Computed values

When CaRuGa2 intermetallic (P4/mmm) is calculated with WC, the density of states within about 0.2 eV of the Fermi energy is 0.334 states/eV per atom and the average vF is 5.074 10⁵ m/s. We ran PBEsol on the titanium vanadium silicide TiVSi2 (Pmc2_1) and found that its density of states within about 0.2 eV of the Fermi energy is 0.687 states/eV per atom, its Voigt–Reuss–Hill shear modulus is 102.7 GPa, its polycrystalline Young's modulus (Hill) is 256.7 GPa, its νH is 0.249, its longitudinal sound velocity vl (polycrystalline) is 8.081 km/s and its transverse elastic wave velocity in the polycrystal is 4.670 km/s. We ran HSE06 on In2SiBi2 (C2/m) (remark: doubtful) and found that its density of states within about 0.2 eV of the Fermi energy is 0.391 states/eV per atom. When In4GaPSb4 (R3m) is calculated with optB86b-vdW, the density of states within about 0.2 eV of the Fermi energy is 0.045 states/eV per atom. When the rhodium zinc antimonide Rh3Zn2Sb (P-3m1) is calculated with BEEF-vdW, the density of states within about 0.2 eV of the Fermi energy is 0.600 states/eV per atom. We ran HISS on ZrIrCoAl intermetallic (F-43m) (biaxially strained by +2.4% in the (001) plane) and found that its density of states within about 0.2 eV of the Fermi energy is 0.202 states/eV per atom, its degree of spin polarisation around EF is 100 %, its largest single-site spin moment (m_max) is 1.690 Bohr magnetons, its E(ε) − E(0) is 14.94 meV/atom and its average in-plane stress (tensile positive) is 6.555 GPa. We ran WC on Si3C (R3m) and found that its density of states within about 0.2 eV of the Fermi energy is 0.181 states/eV per atom and its average vF is 6.358 10⁵ m/s. We ran r2SCAN on LaAuSb (P63mc) and found that its density of states within about 0.2 eV of the Fermi energy is 0.457 states/eV per atom, its direction-averaged Drude plasma frequency is 2.629 eV, its ħω_p,ab is 1.607 eV, its ħω_p,c is 3.947 eV, its ρ0λ averaged over transport directions is 30.08 10⁻¹⁶ Ω m² and its ρ0λ along c is 13.31 10⁻¹⁶ Ω m².